Compound  Space group  System  Functional  Remark  Result
ZnIn2SiP4  Pc  (010) surface  the study of adsorption in HSE06 (starting from r2SCAN+rVV10's structures)  -  hydrogen adsorption energy calculated with the HSE06 hybrid functional 0.23 eV
triclinic TlBi₁₅O₈F₃₂  No. 1  -  a fit to the RPA's screening (on r2SCAN's bands)  -  screening parameter μ 1.34 Å⁻¹
orthorhombic Ni₂PtSi₆(100) surface  No. 71  no spin  DFT-LDA  -  specific surface energy 1.27 J m⁻²
cubic TaGe  No. 198  -  r2SCAN meta-GGA  -  bulk modulus 188 GPa
monoclinic Zr₆Al₄N₃  No. 12  -  r2SCAN meta-GGA  -  G 96 GPa; modulus of elasticity 238 GPa
orthorhombic Lu₂GeO₅(110) surface  No. 58  -  r2SCAN meta-GGA  perhaps lowered by a distortion  specific surface energy 0.89 J m⁻²
trigonal W₁₈CS₃₅  No. 156  -  r2SCAN with spin-orbit coupling  -  Eg (r2SCAN+SOC) 0.55 eV
hexagonal Ac₂CuGa₃  No. 191  -  r2SCAN meta-GGA  -  net magnetization 0.00 μB per atom
BiInTeO6  P312  -  r2SCAN meta-GGA  -  ρ_calc 7.31 g cm⁻³; E_hull (compound itself excluded from the hull) 29 meV atom⁻¹; cohesive energy of the solid 4.06 eV atom⁻¹
TmLuCl6  C2/c  -  HSE06 hybrid DFT  4f levels left out  theoretical minimum direct energy gap 6.42 eV
rhombohedral Ca₃(PO₄)₂  No. 148  -  HSE06 hybrid DFT  -  theoretical band gap 7.52 eV
Cs2LiY3Se6  P321  -  r2SCAN+rVV10  -  formation energy per atom -1.98 eV atom⁻¹
triclinic ordered Li₂SrGe₀.₈Si₀.₂O₄  No. 1  -  r2SCAN meta-GGA  -  ρ_calc 4.05 g cm⁻³; E_hull (compound itself excluded from the hull) 6 meV atom⁻¹; cohesive energy of the solid 5.07 eV atom⁻¹
orthorhombic Ag₂Si₂O₅  No. 37  -  r2SCAN meta-GGA  -  mean atomic volume 14.5 Å³ per atom
orthorhombic BaYCuSe₃  No. 62  -  DD-r2SCANH with spin-orbit coupling  -  DD-r²SCANH Eg(min. direct) − Eg(fundamental) 0.00 eV
hexagonal ZrF₂  No. 194  -  r2SCAN+D4  -  mean atomic volume 13.9 Å³ per atom
orthorhombic KLa₂Te₃(001) surface  No. 71  -  r2SCAN+rVV10  -  work function φ 2.60 eV
orthorhombic FeTi₂TaO₈  No. 51  -  r2SCAN+U  -  mean atomic volume 12.0 Å³ per atom
KCo4Ga5  P4/nmm  -  r2SCAN+rVV10  -  formation energy per atom -0.11 eV atom⁻¹
orthorhombic MgCoFeO₄(110) surface  No. 74  on: cation  r2SCAN meta-GGA  -  E_ads(CO) on a metal or metalloid ion -1.06 eV; E_ads(H₂O) on a metal or metalloid ion -0.91 eV; relative energy of adsorption ΔEad(CO) − ΔEad(H₂O) at a surface metal or metalloid ion -0.15 eV
Mg2Cd2TeSe3  C2  -  r2SCAN+rVV10  -  formation energy per atom -1.00 eV atom⁻¹
monoclinic InP₂O₂N₃  No. 14  -  r2SCAN meta-GGA  -  theoretical band gap 2.11 eV
tetragonal ordered Mg₀.₈₇₅Cd₀.₁₂₅CuP  No. 115  -  r2SCAN meta-GGA  -  mean atomic volume 16.4 Å³ per atom
TlInS2  R-3m  -  a search for surface states (r2SCAN)  -  theoretical in-gap extent of unoccupied surface states below the bulk CBM 0.00 eV; theoretical in-gap extent of occupied surface states above the bulk VBM 0.00 eV; theoretical energy range of the band gap covered by surface states 0.00 eV